Compound  Theory  Remark  Result
cubic iridium(111) on top of cubic ZrW2(111)  r²SCAN+rVV10  -  separation work 6.52 J/m2; minimum atom–atom distance between film and substrate 2.68 angstrom; Φ(Ir) − Φ(ZrW2) 0.572 eV
hexagonal molybdenum disulfide (0001) on top of tetragonal InGaAs2(112) [zincblende (110)]  r²SCAN+rVV10  -  separation work 0.253 J/m2; minimum atom–atom distance between film and substrate 3.27 angstrom; interfacial dipole 0.129 eV
cubic cobalt disilicide (111) on top of rhombohedral Bi2GeTe4(0001)  r²SCAN+rVV10  this method failed a lab check: work of separation  separation work 0.543 J/m2
orthorhombic Ca2Ga2O5(010) on top of rhombohedral alumina(01-12)  r²SCAN+rVV10  -  separation work 1.98 J/m2; minimum atom–atom distance between film and substrate 1.81 angstrom; interfacial dipole -0.494 eV
orthorhombic scandium monogermanide (010) on top of trigonal CuScS2(11-20)  r²SCAN+rVV10  this method failed a lab check: work of separation  separation work 1.28 J/m2
P63/mmc MoS2(0001) on P63/mmc WS2(0001), fit 2  r²SCAN+rVV10  -  separation work 0.320 J/m2; minimum atom–atom distance between film and substrate 3.36 angstrom; interfacial dipole 0.0244 eV
cubic TmTl(100) on top of cubic magnesium sulfide (100)  r²SCAN+rVV10  this method failed a lab check: work of separation  separation work 1.59 J/m2
cubic protactinium nitride (110) on top of orthorhombic rhodium(III) oxide (001)  r²SCAN+rVV10  this method failed a lab check: work of separation  separation work 5.22 J/m2
tetragonal V3S(110) on top of orthorhombic barium magnesium fluoride (010)  r²SCAN+rVV10  this method failed a lab check: work of separation  separation work 0.635 J/m2
Pnma GaO2H(100) on P63/mmc MoTe2(0001)  r²SCAN+rVV10  -  separation work 0.323 J/m2; minimum atom–atom distance between film and substrate 3.31 angstrom; interfacial dipole 0.0137 eV
rhombohedral GST124(0001) on top of trigonal magnesium chloride (0001)  r²SCAN+rVV10  -  separation work 0.182 J/m2; minimum atom–atom distance between film and substrate 3.71 angstrom; interfacial dipole 0.0593 eV
tetragonal indium(001) on top of cubic MgAu(100), fit 4  r²SCAN+rVV10  -  separation work 1.65 J/m2; minimum atom–atom distance between film and substrate 2.70 angstrom; Φ(In) − Φ(MgAu) -0.886 eV
rhombohedral Zr3O(10-11) on top of orthorhombic platinum silicide (011), fit 2  r²SCAN+rVV10  -  separation work 3.63 J/m2; minimum atom–atom distance between film and substrate 2.57 angstrom; Φ(Zr3O) − Φ(PtSi) -1.30 eV
Pm-3m ScAl3(100) on F-43m AlSb(110), fit 2  r²SCAN+rVV10  this method failed a lab check: work of separation  separation work 1.20 J/m2
tetragonal indium(110) on top of rhombohedral alumina(0001)  r²SCAN+rVV10  this method failed a lab check: work of separation  separation work 0.727 J/m2
rhombohedral boron(10-11) on top of hexagonal boron nitride (0001)  r²SCAN+rVV10  -  separation work 0.582 J/m2; minimum atom–atom distance between film and substrate 1.71 angstrom; interfacial dipole 1.12 eV
Pm-3n Mo3Si(100) on Fm-3m Cu(100)  r²SCAN+rVV10  -  separation work 3.89 J/m2; minimum atom–atom distance between film and substrate 2.40 angstrom; Φ(Mo3Si) − Φ(Cu) 0.0198 eV
cubic germanium(111) on top of cubic boron nitride (110), fit 2  r²SCAN+rVV10  -  separation work 0.761 J/m2; minimum atom–atom distance between film and substrate 2.14 angstrom; interfacial dipole -0.327 eV
rhombohedral Ba3As2O8(0001) on top of cubic indium phosphide (110)  r²SCAN+rVV10  -  separation work 0.313 J/m2; minimum atom–atom distance between film and substrate 2.26 angstrom; interfacial dipole -2.01 eV
hexagonal tantalum disilicide (0001) on top of hexagonal beryllium(0001)  r²SCAN+rVV10  -  separation work 3.14 J/m2; minimum atom–atom distance between film and substrate 2.25 angstrom; Φ(TaSi2) − Φ(Be) -1.15 eV
orthorhombic silicon disulfide (100) on top of tetragonal tin dioxide (101)  r²SCAN+rVV10  -  separation work 1.28 J/m2; minimum atom–atom distance between film and substrate 1.67 angstrom; interfacial dipole 0.141 eV
hexagonal YGa2(0001) on top of trigonal Ge2As2Te5(0001), fit 2  r²SCAN+rVV10  this method failed a lab check: work of separation  separation work 2.32 J/m2
tetragonal calcium peroxide (001) on top of rhombohedral MgAl2Se4(0001)  r²SCAN+rVV10  -  separation work 0.327 J/m2; minimum atom–atom distance between film and substrate 3.19 angstrom; interfacial dipole -0.0553 eV
trigonal BaMg2As2(0001) on top of tetragonal praseodymium oxytelluride (103)  r²SCAN+rVV10  -  separation work 1.06 J/m2; minimum atom–atom distance between film and substrate 1.91 angstrom; interfacial dipole 0.263 eV